Calculated properties

Formula & Symmetry & Case & Method & Remark & Result \\
\hline
monoclinic Hf$_{2}$CuGe(010) surface & P2$_{1}$/m, monoclinic & 11.2 Å thick layer & HSE06 & - & density of states within about 0.2 eV of the Fermi level 0.608 states/eV per atom \\
tetragonal LaRhPdP$_{2}$(100) surface & P4/nmm, tetragonal & 8.4 Å thick layer & PBEsol & - & density of states within about 0.2 eV of the Fermi level 0.619 states/eV per atom \\
BaZn2AlSn & I4mm & (100) surface, 6.9 Å film & r²SCAN & - & density of states within about 0.2 eV of the Fermi level 0.434 states/eV per atom \\
Pu2Ni2Sn & P4/mbm & (100) surface, 10.6 Å film & LDA & not the ground state & density of states within about 0.2 eV of the Fermi level 3.523 states/eV per atom; spin polarisation near the Fermi level 86.37 %; largest spin moment on one atom 4.930 μB \\